DFT results

TiAgF₆ (P-1, no. 2) | r2SCAN | bulk modulus 20 GPa
ZnMgSeS (P3m1, no. 156) | r2SCAN+rVV10 | bulk modulus 64 GPa
RuCo₃La₂Ge₄ (P-4m2, no. 115) | r2SCAN | bulk modulus 113 GPa
Bi₂MnTi₄ (I4/mcm, no. 140) | r2SCAN | bulk modulus 82 GPa
MgBa₄Si₂N₆ (Fddd, no. 70) | r2SCAN+rVV10 | bulk modulus 85 GPa
La4Os6O19 (I23) | PBEsol | bulk modulus 144 GPa
orthorhombic VTbO₃ | r2SCAN+U | bulk modulus 200 GPa
Ir₃Zr₇ (P6₃mc, no. 186) | r2SCAN | bulk modulus 123 GPa
Ba₃P₂O₆ (P-1, no. 2) | r2SCAN | bulk modulus 51 GPa
Rh7Pt2 (P-31m) | r2SCAN | bulk modulus 281 GPa
Ga₅PdEr (P4/mmm, no. 123) | r2SCAN | bulk modulus 89 GPa
SnZnZr₆ (P-6m2, no. 187) | r2SCAN | bulk modulus 102 GPa
Ir₂Ni₃ (R-3m, no. 166) | r2SCAN | bulk modulus 261 GPa
Cs2AgAlF6 (R-3m) | r2SCAN | bulk modulus 44 GPa
SnLa₂Te (C2/c, no. 15) | r2SCAN+rVV10 | bulk modulus 52 GPa
α-cristobalite silicon(IV) oxide | r2SCAN | bulk modulus 15 GPa; vs lab value: bulk modulus 16.4 GPa (α-cristobalite, 298 K, adiabatic, Voigt-Reuss-Hill average)